Computed values

PET-MAD-S 1.6+D3(BJ) (machine-learned potential) predicts that a sheet of W2MoTeS3Se2 has a mixing energy relative to isostructural W₂MoS₄Se₂ and W₂MoTe₄Se₂ sheets of -1.754 meV per atom.